DFT (PBEsol) run on In5PAs3Sb (Imm2) finished: elastic Debye temperature = 233.5 K
DFT (PBEsol) run on Pd5S (P-1) finished: elastic Debye temperature = 284.5 K
DFT (PBEsol) run on Bi₂AgNi (P3̄m1) finished: elastic Debye temperature = 189.8 K
SevenNet-0 (machine-learned potential) run on Ga₂Cd₃La₂ (C2/m) finished: elastic Debye temperature = 154.6 K
DFT (PBEsol) run on Sn₂AuRh (P3̄m1) finished: elastic Debye temperature = 229.7 K
r2SCAN meta-GGA run on HgCd₂Te₃ (Cmc2₁) finished: elastic Debye temperature = 149.5 K
PET-MAD-S 1.6 (machine-learned potential) run on ordered Mg₀.₇₅Zn₀.₂₅S₀.₇₅Te₀.₂₅ (Pm) finished: elastic Debye temperature = 286.5 K
DFT (PBEsol) run on TiMo3 (Immm) finished: elastic Debye temperature = 425.6 K
DFT (PBEsol) run on Pt₃RhNb (Cmcm) finished: elastic Debye temperature = 354.2 K
DFT (PBEsol) run on TaNb4Se2S2 (C2/m) finished: elastic Debye temperature = 366.2 K
MACE-MPA-0 (machine-learned potential) run on Ni₁₂WRe₂ (I4/m) finished: elastic Debye temperature = 454.5 K
DFT (PBEsol) run on PtIrNb₂Ca (Fmm2) finished: elastic Debye temperature = 274.8 K
r2SCAN meta-GGA run on Pt3ZnSb2 (Cmcm) finished: elastic Debye temperature = 229.6 K
PET-OMat-S (machine-learned potential) run on PbGe3STe2Se (Cm) finished: elastic Debye temperature = 169.4 K
Stillinger-Weber (force field) run on ordered Cd₀.₄Hg₀.₄Zn₀.₂Se (Cm) finished: elastic Debye temperature = 215.3 K
PET-MAD-S 1.6 (machine-learned potential) run on Ga2Se2S3 (Cm) finished: elastic Debye temperature = 272.4 K